## polar orthorhombic HfO$_{2}$, H$_{\mathrm{i}}$ diffusion, +1 charge state
RPA+ on HSE06's orbitals results
remark: this method missed its lab check
E$_{mig}$ for diffusion along [0 0 1]: 0.92 eV

## GaSb, B$_{\mathrm{i}}$ diffusion, +1 charge state
r²SCAN results
migration energy for three-dimensional diffusion: 0.76 eV